Relaxed structures from a DFT study of Cr on Ag's site at the 1/2⟨110⟩ edge dislocation in Ag (Fm-3m)

They can include metastable forms and reference structures, such as a clean host or a free molecule. Learned potentials proposed many of the starting structures, and made any amorphous part.

The defect in the perfect supercell (Ag287Cr, net moment 4.2 μB), relaxed in PBEsol with the first 48 atoms held:
288
Lattice="22.9323 0 0 11.4661 21.0646 0 0 0 9.93" pbc="T T T"
Ag 5.733 7.022 0
Ag 8.6 7.022 0
Ag 11.466 7.022 0
Ag 14.333 7.022 0
Ag 10.033 2.341 0.828
Ag 18.633 9.362 0.828
Ag 21.499 9.362 0.828
Ag 24.366 9.362 0.828
Ag 21.499 16.384 0.828
Ag 8.6 4.681 1.655
Ag 11.466 4.681 1.655
Ag 20.066 11.703 1.655
Ag 22.932 11.703 1.655
Ag 10.033 0 2.483
Ag 7.166 7.022 2.483
Ag 10.033 7.022 2.483
Ag 12.899 7.022 2.483
Ag 21.499 14.043 2.483
Ag 17.199 9.362 3.31
Ag 20.066 9.362 3.31
Ag 22.932 9.362 3.31
Ag 25.799 9.362 3.31
Ag 10.033 4.681 4.138
Ag 21.499 11.703 4.138
Ag 5.733 7.022 4.965
Ag 8.6 7.022 4.965
Ag 11.466 7.022 4.965
Ag 14.333 7.022 4.965
Ag 10.033 2.341 5.793
Ag 18.633 9.362 5.793
Ag 21.499 9.362 5.793
Ag 24.366 9.362 5.793
Ag 21.499 16.384 5.793
Ag 8.6 4.681 6.62
Ag 11.466 4.681 6.62
Ag 20.066 11.703 6.62
Ag 22.932 11.703 6.62
Ag 10.033 0 7.448
Ag 7.166 7.022 7.448
Ag 10.033 7.022 7.448
Ag 12.899 7.022 7.448
Ag 21.499 14.043 7.448
Ag 17.199 9.362 8.275
Ag 20.066 9.362 8.275
Ag 22.932 9.362 8.275
Ag 25.799 9.362 8.275
Ag 10.033 4.681 9.103
Ag 21.499 11.703 9.103
Ag 2.864 -0.001 0
Ag 5.732 0 0
Ag 8.599 0 0
Ag 11.467 0 0
Ag 14.334 -0.001 0
Ag 17.202 -0.002 0.001
Ag 17.2 7.021 0
Ag 20.066 7.021 0
Ag 22.932 7.021 0.001
Ag 25.798 7.021 0
Ag 8.601 14.047 -0.001
Ag 11.465 14.047 -0.001
Ag 14.332 14.044 -0.001
Ag 17.199 14.044 0.001
Ag 20.066 14.044 0
Ag 22.933 14.043 0
Ag 25.799 14.043 0
Ag 28.666 14.044 -0.001
Ag 1.433 2.34 0.829
Ag 4.299 2.34 0.827
Ag 7.166 2.34 0.828
Ag 12.9 2.34 0.828
Ag 15.766 2.34 0.828
Ag 18.632 2.34 0.829
Ag 21.499 2.338 0.828
Ag 7.167 9.363 0.827
Ag 10.033 9.363 0.828
Ag 12.899 9.363 0.827
Ag 15.767 9.362 0.827
Ag 27.232 9.362 0.828
Ag 10.033 16.395 0.819
Ag 12.899 16.385 0.826
Ag 15.765 16.384 0.827
Ag 18.632 16.384 0.828
Ag 24.366 16.384 0.828
Ag 27.234 16.384 0.828
Ag 30.1 16.384 0.826
Ag 11.459 18.724 1.644
Ag 31.54 18.724 1.645
Ag 2.867 4.682 1.656
Ag 5.733 4.681 1.655
Ag 14.333 4.681 1.655
Ag 17.198 4.682 1.656
Ag 20.066 4.679 1.656
Ag 22.932 4.679 1.656
Ag 8.6 11.705 1.655
Ag 11.466 11.704 1.655
Ag 14.333 11.703 1.654
Ag 17.199 11.703 1.655
Ag 25.799 11.703 1.655
Ag 28.665 11.703 1.655
Ag 14.33 18.724 1.652
Ag 17.198 18.724 1.656
Ag 20.065 18.724 1.655
Ag 22.933 18.724 1.655
Ag 25.8 18.724 1.656
Ag 28.668 18.724 1.653
Ag 1.431 -0.002 2.483
Ag 4.298 0 2.482
Ag 7.166 0 2.482
Ag 12.9 0 2.483
Ag 15.767 0 2.483
Ag 21.499 -0.001 2.484
Ag 4.3 7.022 2.483
Ag 15.765 7.022 2.483
Ag 18.633 7.021 2.483
Ag 21.499 7.021 2.482
Ag 24.365 7.021 2.483
Ag 10.033 14.044 2.482
Ag 12.899 14.045 2.482
Ag 15.765 14.044 2.482
Ag 18.633 14.044 2.483
Ag 24.366 14.044 2.483
Ag 27.233 14.044 2.483
Ag 30.099 14.044 2.482
Ag 30.101 21.062 2.483
Ag 2.866 2.34 3.31
Ag 5.732 2.341 3.31
Ag 8.599 2.341 3.31
Ag 11.466 2.341 3.31
Ag 14.333 2.34 3.311
Ag 17.2 2.339 3.31
Ag 20.066 2.339 3.311
Ag 22.932 2.339 3.311
Ag 5.733 9.363 3.31
Ag 8.6 9.363 3.31
Ag 11.466 9.363 3.31
Ag 14.332 9.363 3.31
Ag 11.465 16.386 3.307
Ag 14.331 16.385 3.31
Ag 17.198 16.384 3.31
Ag 20.066 16.384 3.311
Ag 22.933 16.384 3.311
Ag 25.8 16.384 3.311
Ag 28.667 16.384 3.31
Ag 31.533 16.386 3.308
Ag 4.3 4.681 4.138
Ag 7.166 4.681 4.138
Ag 12.9 4.681 4.138
Ag 15.766 4.68 4.138
Ag 18.633 4.68 4.138
Ag 21.499 4.682 4.138
Ag 24.365 4.68 4.138
Ag 7.167 11.704 4.138
Ag 10.033 11.702 4.138
Ag 12.899 11.704 4.137
Ag 15.766 11.704 4.137
Ag 18.632 11.703 4.138
Ag 24.366 11.703 4.138
Ag 27.232 11.703 4.137
Ag 12.899 18.724 4.138
Ag 15.764 18.725 4.137
Ag 18.632 18.724 4.138
Ag 21.499 18.724 4.138
Ag 24.366 18.724 4.138
Ag 27.234 18.724 4.138
Ag 30.099 18.724 4.138
Ag 32.965 18.724 4.138
Ag -0.001 -0.002 4.968
Ag 2.865 -0.001 4.965
Ag 5.732 0 4.965
Ag 8.599 0 4.965
Ag 11.466 0 4.965
Ag 14.334 0 4.966
Ag 17.201 -0.001 4.966
Ag 20.067 -0.002 4.968
Ag 17.2 7.021 4.965
Ag 20.066 7.021 4.966
Ag 22.932 7.021 4.966
Ag 25.799 7.021 4.965
Ag 8.6 14.045 4.964
Ag 11.466 14.045 4.964
Ag 14.332 14.045 4.965
Ag 17.199 14.044 4.965
Ag 20.066 14.043 4.965
Ag 22.933 14.044 4.965
Ag 25.799 14.044 4.965
Ag 28.666 14.044 4.965
Ag 1.433 2.34 5.793
Ag 4.299 2.34 5.793
Ag 7.166 2.34 5.793
Ag 12.899 2.34 5.793
Ag 15.767 2.34 5.793
Ag 18.633 2.34 5.794
Ag 21.499 2.34 5.793
Ag 7.167 9.363 5.793
Ag 10.033 9.363 5.793
Ag 12.899 9.363 5.792
Ag 15.767 9.362 5.792
Ag 27.232 9.362 5.792
Ag 10.033 16.385 5.792
Ag 12.897 16.386 5.792
Ag 15.765 16.384 5.793
Ag 18.632 16.384 5.793
Ag 24.366 16.384 5.793
Ag 27.233 16.384 5.793
Ag 30.101 16.386 5.793
Ag 2.867 4.681 6.62
Ag 5.733 4.681 6.62
Ag 14.333 4.681 6.62
Ag 17.199 4.681 6.621
Ag 20.066 4.679 6.621
Ag 22.932 4.679 6.621
Ag 8.6 11.705 6.619
Ag 11.466 11.705 6.62
Ag 14.334 11.702 6.619
Ag 17.199 11.703 6.62
Ag 25.799 11.703 6.62
Ag 28.665 11.702 6.62
Ag 11.458 18.725 6.631
Ag 14.33 18.725 6.623
Ag 17.198 18.725 6.619
Ag 20.065 18.724 6.62
Ag 22.933 18.724 6.62
Ag 25.8 18.724 6.62
Ag 28.668 18.724 6.623
Ag 31.539 18.725 6.631
Ag 1.432 -0.001 7.449
Ag 4.298 0 7.448
Ag 7.166 0 7.447
Ag 12.9 0 7.448
Ag 15.767 0 7.449
Ag 18.633 -0.001 7.449
Ag 4.3 7.022 7.448
Ag 15.765 7.022 7.448
Ag 18.633 7.021 7.448
Ag 21.499 7.021 7.448
Ag 24.366 7.021 7.448
Ag 10.033 14.046 7.447
Ag 12.899 14.044 7.447
Ag 15.766 14.044 7.448
Ag 18.632 14.044 7.448
Ag 24.366 14.044 7.448
Ag 27.233 14.044 7.448
Ag 30.099 14.044 7.447
Ag 32.965 21.054 7.456
Ag 2.866 2.34 8.276
Ag 5.733 2.341 8.275
Ag 8.599 2.341 8.275
Ag 11.466 2.341 8.275
Ag 14.333 2.34 8.275
Ag 17.2 2.34 8.276
Ag 20.066 2.337 8.276
Ag 22.931 2.337 8.276
Ag 5.734 9.363 8.275
Ag 8.6 9.363 8.275
Ag 11.466 9.363 8.275
Ag 14.332 9.363 8.275
Ag 11.459 16.395 8.277
Ag 14.33 16.386 8.274
Ag 17.198 16.385 8.275
Ag 20.065 16.384 8.275
Ag 22.933 16.384 8.275
Ag 25.8 16.384 8.276
Ag 28.668 16.385 8.275
Ag 31.538 16.394 8.277
Ag 4.3 4.681 9.102
Ag 7.166 4.681 9.102
Ag 12.899 4.681 9.103
Ag 15.766 4.681 9.103
Ag 18.633 4.679 9.103
Ag 21.499 4.68 9.103
Ag 24.365 4.679 9.103
Ag 7.167 11.705 9.102
Ag 10.033 11.704 9.102
Ag 12.899 11.705 9.102
Ag 15.766 11.703 9.102
Ag 18.633 11.703 9.102
Ag 24.366 11.703 9.103
Ag 27.232 11.703 9.103
Ag 12.886 18.725 9.102
Ag 15.767 18.724 9.103
Ag 18.633 18.724 9.102
Ag 21.499 18.724 9.103
Ag 24.365 18.724 9.103
Ag 27.231 18.724 9.103
Ag 30.112 18.724 9.103
Cr 32.965 18.724 9.103
Ag 11.46 21.054 9.928
Ag 31.539 21.054 9.929
